Simulation summary

Crystal	Space group	System	Functional	Remark	Result
NiTi2	#227	substitutional Lu on the Ti site (14-fold site), 1 in 16	DFT-r2SCAN	-	substitution energy 0.50 eV
AlGa2(0 0 1) slab	#123	6.1 Å film	PET-MAD-S 1.6 (machine-learned potential)	-	surface energy γ 0.69 J/m2
HfSc4N4	#166	-	r2SCAN-L	-	mean density of states in a window of roughly ±0.4 eV centred on E_F 0.367 states/eV per atom
AlAu4Mg2Sr	#166	neutral vacancy on the Mg sublattice, 32-atom cell, from the pure elements	DFT-r2SCAN	-	defect formation enthalpy ΔH_f 1.29 eV
Cu2P(1 1 1) slab	#225	6.2 Å film	DFT-HSE06	-	work function φ 5.40 eV
BaPd6Sb4	P-6m2	neutral Sb-on-Pd antisite (6-fold site), 33-atom cell	DFT-r2SCAN	-	displacement d_max of the most displaced host atom 0.490 Å
VNbTa2O10	#6	-	DFT-HSE06	-	calculated E_g 3.56 eV
Al6Cu3Mn(11-20) slab	#156	6.1 Å film	DFT-PBEsol	-	maximum local spin moment 2.999 Bohr magnetons
Bi3SbSTe5	Cm	neutral Bi-on-Te antisite (site 2 of 5), 30-atom cell, from the pure elements	r2SCAN+D3(BJ)	doubtful	defect formation enthalpy ΔH_f 1.50 eV
Al2Cu3Y	#65	neutral antisite Y on the Cu sublattice (12-fold site), 36-atom cell	DFT-r2SCAN	-	mean density of states in a window of roughly ±0.4 eV centred on E_F 0.370 states/eV per atom
Hg2Zn2STe3	Cm	(010) surface, 4.3 Å film	DFT-HSE06	-	E_vac − E_VBM 6.08 eV
SnCoCu2Se4	#121	substitutional Bi on the Sn site, 1 in 4	DFT-PBEsol	-	substitution energy 0.68 eV
Sc6S5	C2/m	neutral S interstitial, 33-atom cell	DFT (LDA)	-	mean density of states in a window of roughly ±0.4 eV centred on E_F 0.532 states/eV per atom
In4Ni	#166	-	DFT-r2SCAN	-	lattice constant a 7.029 Å; unit-cell edge length c 8.546 Å
Au3Ag2Sn3	P63/mcm	-	PET-MAD-S 1.6 (machine-learned potential)	-	atomic volume 21.7 A^3/atom
Zn5AuCa6	#12	substitutional Mg on the Zn site (next to 8 Ca), 1 in 15	SG4	doubtful: it includes the strain energy of another functional's geometry	substitution energy 0.29 eV
AgCo4Hf	#216	substitutional Pb on the Ag site, 1 in 4	DFT-PBEsol	-	substitution energy 0.47 eV
RuLaBa2O6	#2	substitutional Zr on the Ru site, 1 in 4	DFT-HSE06	not the ground state	calculated largest eigenvalue gap in the neighborhood of the Fermi level 0.794 eV; calculated HOMO-LUMO energy gap ΔE_HL 0.336 eV; total magnetization of the cell 8 Bohr magnetons; maximum local spin moment 1.846 Bohr magnetons
Sr2ZnO2I2	-	N substituting for O in a sheet, 1 in 8	DFT-HSE06	doubtful	calculated largest eigenvalue gap in the neighborhood of the Fermi level 1.450 eV; calculated HOMO-LUMO energy gap ΔE_HL 1.306 eV; total magnetization of the cell 1 Bohr magnetons; maximum local spin moment 0.572 Bohr magnetons
Ni	-	W substitutional, 12.5% W	DFT-PBEsol	-	mean density of states in a window of roughly ±0.4 eV centred on E_F 1.267 states/eV per atom; spin polarisation near the Fermi level -11.42 %
Al3VZr2	#166	neutral antisite Zr on the vanadium sublattice, 24-atom cell	DFT (LDA)	-	mean density of states in a window of roughly ±0.4 eV centred on E_F 0.851 states/eV per atom
Ga2AgAsS2	#22	-	DFT-r2SCAN	-	atomic volume 22.2 A^3/atom
Sn2NbS6	#162	two-dimensional crystal, 1 layer	rVV10	-	heat of formation -0.58 eV per atom
Cu3Pt	#139	substitutional Au on the Cu site (site 2 of 2), 1 in 24	DFT-PBEsol	-	substitution energy 0.38 eV